Computed values

Within r2SCAN+U, Sr₆MgW₄O₁₈ (#1) is found to have an electric field gradient V_zz at Mg of 1.42 ×10²¹ V/m², an asymmetry parameter of the electric field gradient at Mg of 0.53, a modulus of the magnesium nuclear quadrupole coupling e²Qq/h of 6.83 MHz and a position of the highest-frequency peak in the magnesium NQR spectrum of 1.95 MHz.

Within r2SCAN, Li8As2Se (Immm) is found to have a VB1–VB2 splitting of 0.08 eV.

Within r2SCAN+rVV10, Tb₄SiBr₆ (#55) is found to have an absorptive part of the interband relative permittivity at 0.5 eV of 0.11, an absorptive part of the interband relative permittivity at 0.75 eV of 0.98, an absorptive part of the interband relative permittivity at 1 eV of 1.4, an absorptive part of the interband relative permittivity at 1.25 eV of 0.34, an absorptive part of the interband relative permittivity at 1.5 eV of 0.27 and an absorptive part of the interband relative permittivity at 2 eV of 3.2.

Within r2SCAN, MgPt₂Si (#63) is found to have a σ_abs/V for a small spherical nanoparticle in water at λ = 400–700 nm of 18 μm²/μm³ and a σ_abs/V for a small spherical nanoparticle in water at λ = 700–1350 nm of 5.9 μm²/μm³.

Within r2SCAN, CaYCu₄ (#44) is found to have a R(450 nm) of 52 %, a R(550 nm) of 61 %, a R(633 nm) of 67 % and a R(650 nm) of 67 %.

Within r2SCAN+rVV10, K2TiAt6 (Fm-3m) is found to have a hull distance of 31 meV per atom, a density of 6.02 g cm⁻³ and a formation enthalpy with spin-orbit coupling of -0.866 eV per atom.

HfZrFeIr (F-43m) was studied in r2SCAN + SOC, where its magnetization due to electron spin equals 0.17 T.

Hg₄InBr (#2) was studied in r2SCAN, where its plasma frequency equals 1.48 eV, its Fermi-surface rms average of v_F equals 4.66 ×10⁵ m/s, its ρλ equals 120 ×10⁻¹⁶ Ω m², its ω_p,min equals 1.13 eV, its largest principal plasma frequency equals 1.95 eV and its resistivity–mean free path product along the best axis equals 71.1 ×10⁻¹⁶ Ω m².

CrRu₂Ir₅ (#42) was studied in r2SCAN, where its NN Ru–Ir separation equals 2.66 angstrom and its NN Cr–Ir separation equals 2.67 angstrom.

Within r2SCAN, ScPtCuSn (#216) is found to have a tin 5s occupation number per atom of 1.4, an occupied Sn 5s band centre relative to E_F of -8.52 eV, a tin 5p occupation number per atom of 3.2 and an occupied Sn 5p band centre relative to E_F of -3.89 eV.

Zr₂Be₂Tl (#65) was studied in r2SCAN, where its σ_abs/V for a small spherical nanoparticle in water at λ = 400–700 nm equals 14 μm²/μm³ and its σ_abs/V for a small spherical nanoparticle in water at λ = 700–1350 nm equals 5.4 μm²/μm³.

KTlSiSeS₂ (#12) was studied in r2SCAN+rVV10, where its Bader volume averaged over K sites equals 22.2 Å^3, its Bader volume averaged over Tl sites equals 31.1 Å^3, its Bader volume averaged over Si sites equals 6.5 Å^3, its Bader volume averaged over Se sites equals 37.4 Å^3 and its Bader volume averaged over S sites equals 33.7 Å^3.